BaYCo4O7 (Cc, No. 9) by r²SCAN+U => average atomic basin volume of barium from Bader analysis 24.4 Å³, average atomic basin volume of yttrium from Bader analysis 12.4 Å³, average atomic basin volume of cobalt from Bader analysis 10.6 Å³, average atomic basin volume of oxygen from Bader analysis 14.0 Å³
BaNiPuS3 (Cmcm) by r2SCAN meta-GGA => average atomic basin volume of barium from Bader analysis 25.9 Å³, average atomic basin volume of nickel from Bader analysis 13.3 Å³, average atomic basin volume of plutonium from Bader analysis 19.0 Å³, average atomic basin volume of sulfur from Bader analysis 26.4 Å³
YCu5Al (Pnma) by r2SCAN meta-GGA => average atomic basin volume of yttrium from Bader analysis 14.6 Å³, average atomic basin volume of copper from Bader analysis 14.9 Å³, average atomic basin volume of aluminum from Bader analysis 11.2 Å³
BaNi2SnSb (P4/nmm, No. 129) by r2SCAN meta-GGA => average atomic basin volume of barium from Bader analysis 24.7 Å³, average atomic basin volume of nickel from Bader analysis 16.8 Å³, average atomic basin volume of tin from Bader analysis 24.0 Å³, average atomic basin volume of antimony from Bader analysis 27.1 Å³
RbOH (P21/m, No. 11) by r2SCAN meta-GGA => average atomic basin volume of rubidium from Bader analysis 26.7 Å³, average atomic basin volume of oxygen from Bader analysis 20.2 Å³, average atomic basin volume of hydrogen from Bader analysis 3.4 Å³
PdPt2Sn4 (C2/m) by r2SCAN meta-GGA => average atomic basin volume of palladium from Bader analysis 19.6 Å³, average atomic basin volume of platinum from Bader analysis 23.5 Å³, average atomic basin volume of tin from Bader analysis 21.0 Å³
Li4Ti3V3Sb2O16 (P1, No. 1) by r²SCAN+U => average atomic basin volume of lithium from Bader analysis 3.4 Å³, average atomic basin volume of titanium from Bader analysis 6.9 Å³, average atomic basin volume of vanadium from Bader analysis 7.6 Å³, average atomic basin volume of antimony from Bader analysis 17.2 Å³, average atomic basin volume of oxygen from Bader analysis 14.3 Å³
BaCaCu2Zn2 (P-3m1, No. 164) by r2SCAN meta-GGA => average atomic basin volume of barium from Bader analysis 30.0 Å³, average atomic basin volume of calcium from Bader analysis 13.8 Å³, average atomic basin volume of copper from Bader analysis 23.9 Å³, average atomic basin volume of zinc from Bader analysis 23.6 Å³